DFT results

r²SCAN run on 4H-SiC (P63mc), Al on Si's site next to P on Si's site, 4H polytype, charge 0, C1 symmetry, atom: the defect's P, with 4 C as neighbours finished: Einstein frequency along the stiffest axis (all other atoms fixed) = 540 cm^-1, single-atom vibrational frequency along the axis of intermediate stiffness with all other atoms frozen = 511 cm^-1, lowest vibrational wavenumber from the single-atom partial Hessian (all other atoms frozen) = 505 cm^-1
DD-RSH-CAM run on GaAl₇N₈ (Cm), vanadium on the Al site, ordered alloy, Wyckoff position 4b, coordinated by 4 N at an average distance of 1.89 Å finished: d_NN(V–N) at q = -1 = 2.07 Å, V dopant offset from the lattice site at q = -1 = 0.07 Å
r2SCAN+rVV10 run on TMS-silylated amorphous SiO₂ with 2.1 O-SiMe3 and 2.1 OH per nm², Cl atom (in BCl2; bonded to B; one of 2 alike) of reacted BCl3 (split into CH3BCl2 (with CH3 from the slab, with no bond to the surface) and Cl (on Si)), adsorbed at an areal density of 0.69/nm² (remark: one small patch, and a learned potential made the glass; the surface is metastable, as it has a lower form; other products may be lower) finished: bond length d(Cl-B) = 1.76 Å, z − z(top heavy atom of the adsorbate-free surface) = -1.8 Å
HSE run on cubic boron arsenide (F4̄3m), Mn_B (remark: this method missed its lab check on levels) finished: PL band width W(300 K) for electron capture by the 0 state = 0.24 eV
HSE06+rVV10 on r2SCAN+rVV10 geometries run on lone strontium adatom on suspended monolayer 1H-WS₂ with one W and three of its coordinating S atoms missing, cut from the upper surface, adsorption from the upper side, 77 sheet atoms per supercell finished: absolute HOMO level on the vacuum scale, atom side = -4.68 eV, LUMO energy relative to the vacuum level on the atom's side = -3.81 eV
r²SCAN run on near-interface Ge dangling bond (Ge_3 back-bonds) with added OH, GeO₂ on Ge(001), in the germanium, 1.5 Å away from interface 2 (remark: one site in one model; the site was built around H, so may be tight; a lower structure may be missing; not checked against measurements) finished: binding energy (positive if bound) relative to a free OH radical, charge 0 before and after = 3.74 eV, energy released on binding a free OH radical, E_F at the VBM of Ge = 3.58 eV, binding energy (positive if bound) relative to a free OH radical, Fermi level at mid-gap of Ge = 3.45 eV, binding energy of OH relative to the free radical (positive = bound), Fermi energy at the Ge conduction band edge = 3.31 eV
r²SCAN run on amorphous phase of In-Ga-Zn-O with 2:1:3 cation stoichiometry, O atom (bonded to 4 In; 2.79 Å from the defect) at interstitial H (charge -1; as a hydroxyl; nearest metals Zn at 2.5 Å, In at 2.7 Å, Zn at 2.7 Å, Zn at 2.8 Å and In at 3.1 Å) (remark: such values missed their lab check; a learned potential made the glass; metals trap two of the electrons, and in HSE06 such forms are almost never as stable as charge +1; includes a lasting rearrangement of the glass) finished: oxygen-17 quadrupolar coupling C_Q = 2.42 MHz, asymmetry η_Q of the quadrupole coupling tensor = 0.54
PBEsol (partly with r2SCAN force constants) + T-matrix and Boltzmann transport run on beta-Ga2O3 (C2/m), Bi on Ga's site, octahedral Ga site, neutral, 1e20 defects/cm³, axes b < c < a (remark: the same calculation in r2SCAN missed its lab check) finished: κ_L along a at 300 K = 8.31 W m-1 K-1, lattice thermal conductivity along the b axis at 300 K = 14.1 W m-1 K-1, κ_ph (⊥ ab, T = 300 K) = 10.6 W m-1 K-1
RPBE//r2SCAN+rVV10 run on hydroxylated rutile SnO2(110), with 4.7 terminal OH and 4.7 bridging OH per nm², reaction O-SnI3* + H2O → O-SnI2(OH)* + HI (co-reactant's ligand exchange; following O-H* + SnI4 → O-SnI3* + HI; the grafted Sn is bonded to one O and one OH of the surface), simulation box cross-sectional area: 1.29 nm2 (remark: not checked against measurements; sensitive to the slab's thickness) finished: E(pre-reaction complex) − E(surface) − E(gas-phase reactant) = -0.14 eV, E_rxn (non-interacting reactants to non-interacting products) = 0.69 eV, net energy change from isolated reactants to isolated products at the most favorable site examined = 0.52 eV, reaction energy from isolated reactants to adsorbed products (before desorption) = 0.77 eV, energy required to desorb the gaseous product = -0.08 eV
r²SCAN run on TaSi₂ (tantalum disilicide) (P6₂22), Re diffusing by the vacancy mechanism, replacing tantalum, with a tantalum-site vacancy as its partner (remark: not checked against measurements) finished: vacancy–solute binding energy, positive for attraction = 0.37 eV
PBE0-D3(BJ)/SMD//B3LYP-D4 run on formation of H₂SO₄ and Si(OH)₃(SiH₃) from S(O)₂(OH)(OOH) and SiH(OH)₂(SiH₃) in aqueous solution, in pure water, 1 M undissociated molecules, continuum solvation only (remark: checked against only a few measurements) finished: Gibbs free energy of reaction at 25 °C = -464.7 kJ/mol
r2SCAN on HSE06 geometries run on HfSiO₄ (hafnium orthosilicate) (I4₁/amd), La_Hf–Va_O center, charge -2, spin 1/2, about Cs symmetry, nucleus: O with 1 Si at 1.72 Å and 2 Hf at 2.07 to 2.19 Å, 4.34 Å from the atom with the most spin, mean of 2 alike finished: ¹⁷O quadrupole coupling constant = 2.28 MHz, atomic spin population (Voronoi partitioning) = 0.019 electrons
r²SCAN run on V₂AlC (vanadium aluminum carbide) (P6₃/mmc), MAX phase, [11̄00] shear in the (0001) plane with the other five stress components relaxed finished: normal strain ε_n across the shear plane at γ = 1.4% = 0.0 %, normal strain ε_n across the shear plane at γ = 3.5% = 0.1 %, normal strain ε_n across the shear plane at γ = 7% = 0.6 %, normal strain ε_n across the shear plane at γ = 8.8% = 0.9 %, normal strain ε_n across the shear plane at γ = 10.5% = 1.3 %, normal strain ε_n across the shear plane at γ = 12.2% = 1.6 %
HSE06 on r2SCAN geometries run on amorphous GaZnO_x (Ga/Zn = 1/1), O atom (bonded to 1 Ga and 2 Zn; 3.86 Å from the defect) at interstitial H (charge +1; as a hydroxyl; nearest metals Ga at 2.3 Å, Zn at 2.4 Å, Zn at 2.5 Å, Ga at 2.7 Å and Ga at 2.8 Å) (remark: such values missed their lab check; a learned potential made the glass) finished: oxygen-17 quadrupolar coupling C_Q = 5.25 MHz
DD-PBE0 on HSE06 geometries run on bixbyite yttria, Al_Y–Ca_Y center, charge 0, spin 1/2, on the Y site with 6 O at a mean 2.28 Å and the Y site with 6 O at a mean 2.28 Å, about C1 symmetry, nucleus: O with 4 Y at 2.23 to 2.35 Å, 2.81 Å from the atom with the most spin (remark: a lower, rearranged state exists) finished: ¹⁷O isotropic hyperfine coupling constant = -10.3 MHz, anisotropic part b of the ¹⁷O hyperfine interaction (A∥ = a_iso + 2b) = -7.56 MHz, ¹⁷O quadrupole coupling constant = 0.86 MHz, atomic spin population (Voronoi partitioning) = 0.041 electrons
rev-vdW-DF2 run on MoOF₄* → MoOF₃* + F* on Mo(110) precovered with 23.2 B/nm², slab area 1.12 × 10⁻¹⁴ cm² per cell (remark: this method missed its lab check on clean surfaces' barriers; DFT didn't follow the whole path; it binds differently on the clean surface) finished: ΔE_a,app (covered − clean), with gas-phase reference states = 3.00 eV
DD-PBE0 on HSE06 geometries run on zinc-blende gallium(III) phosphide, Ru_Ga, charge -1, spin 1, about C3v symmetry, nucleus: Ru with 4 P at 2.27 to 2.32 Å, part of the defect and with the most spin (remark: transition-metal guests' couplings missed their lab check; the ground state is unsure; the orbital term is left out, and may be large) finished: ¹⁰¹Ru isotropic hyperfine constant = 28.6 MHz, dipolar hyperfine coupling T of ruthenium-101 (A∥ = a_iso + 2T) = 16.3 MHz
GGA-PBEsol run on Zn diffusion along the coincidence-site-lattice interface between Cu(111) and Ta-terminated WC-structured TaN(0001), near-coincidence 4:3 cell, rotated through 30°, TaN layer under -0.6% and -0.6% in-plane strain (remark: the same calculation in r2SCAN missed its lab check; an idealized interface) finished: energy difference between substitutional Zn and the most stable state of Zn there = 0.00 eV, energy of the Zn–vacancy pair on the Cu lattice sites above the Zn ground-state configuration there = 0.68 eV
r2SCAN+rVV10//rev-vdW-DF2 run on the reaction Hf(CH3O)(MeCp)2(CH2)* → Hf(CH3O)(MeCp)2* + CH2* on Si-terminated HfSi(210) (axes b < c < a) (remark: this method puts whole depositions too far uphill) finished: reaction energy E_rxn, non-interacting separate adsorbates = -0.08 eV
PBEsol on HSE06 geometries run on monoclinic HfO2 (P21/c), La on Hf's site next to Y on Hf's site, charge -1, spin 1/2, about C1 symmetry, nucleus: O with 3 Hf at 2.13 to 2.21 Å and 1 La at 2.43 Å, 4.44 Å from the atom with the most spin (remark: this charge is never the stable one) finished: ¹⁷O isotropic hyperfine coupling constant = -2.92 MHz, anisotropic part b of the ¹⁷O hyperfine interaction (A∥ = a_iso + 2b) = -3.90 MHz, ¹⁷O quadrupole coupling constant = 0.76 MHz, atomic spin population (Voronoi partitioning) = 0.024 electrons
r2SCAN+rVV10//rev-vdW-DF2 run on CH₃C adsorbate on Al/Cu-terminated θ-phase CuAl₂(101) (remark: the same calculation in rev-vdW-DF2 missed its lab check) finished: formation energy relative to CH₄(g) and H₂(g) = 2.60 eV
HSE06 on r2SCAN geometries run on amorphous InGaO_x (In/Ga = 1/2), O atom (neighbours Ga at 1.86 Å (which has 4 O), Ga at 1.97 Å (4 O), Ga at 2.07 Å (5 O); 1.7 Å from the defect) at an O vacancy holding one H (charge 0; as H on metal; the missing O was bonded to 4 Ga; nearest metals Ga at 1.7 Å, Ga at 2.0 Å, Ga at 2.1 Å, Ga at 2.1 Å and Ga at 3.3 Å) (remark: not checked against measurements; a learned potential made the glass; this form is never the stable one in HSE06) finished: oxygen-17 isotropic hyperfine coupling (HFC) = -77.0 MHz, oxygen-17 principal hyperfine parameter A of smallest magnitude = -60.0 MHz, intermediate-magnitude principal value of the ¹⁷O hyperfine tensor = -61.0 MHz, principal ¹⁷O HFCC (largest in magnitude) = -109 MHz
rev-vdW-DF2//r2SCAN+rVV10 run on Ge(100)-(2×1), with one I on each dimer atom, etch step (*Ge)2(*GeI)GeI + H(g) → Ge-H-Ge, with the radical bridging the two atoms whose bond has parted (H• breaking the Ge-Ge back bond), 1.28 nm² cell (remark: not checked against measurements; a structure isn't fully relaxed; its electronic state is in doubt) finished: ΔE_rxn (separated reactants → product) = -1.39 eV
DD-RSH-CAM run on Ga3AlP4 (P-43m), vanadium (V, which isn't a vacancy) on Al's site, an ordered alloy (remark: this method missed its lab check on levels) finished: zero-phonon line (ZPL) for hole capture at q = -1 = 1.70 eV, lattice reorganization energy λ (h⁺ capture, initial q = -1) = 0.22 eV, mean phonon energy E_ph for capture of a hole by the -1 charge state = 33 meV, lower-bound Huang-Rhys factor for capture of a hole by the defect with charge -1 = 6.8, classical energy barrier for hole capture by multiphonon emission at charge -1 = 2.45 eV, luminescence peak if a centre of charge -1 captures a hole radiatively = 1.48 eV